First-principles data

| Formula | Case | Theory | GeO restoring force (t = 180.13 fs) [eV/Å] | GeO restoring force (t = 237.76 fs) [eV/Å] |
|---|---|---|---|---|
| surface formed when 1.6 O atoms per nm² are added to clean Ge(100) with p(2×2) dimer buckling | recoil ejection of GeO from the surface, recoil of 6.565 eV along the outward normal given to the entire GeO group with the ligands it shares with neighbours, 3 Ge–Ge, 1 Ge–O and 1 O–Ge surface bonds, Ge 0.82 Å beneath the top atom, cell area 1.28 nm², 0 K, one trajectory | r2SCAN molecular dynamics | 0.23 | 0.14 |